DFT results

molybdenite (molybdenum(IV) sulfide) [P6<sub>3</sub>/mmc], C<sub>S</sub>, 2H stacking, experimental cell dimensions, defect charge -1, trigonal C3v configuration | hybrid DFT (HSE06) | mean distance from C to 3 Mo neighbours (for the defect's C) 2.039 Å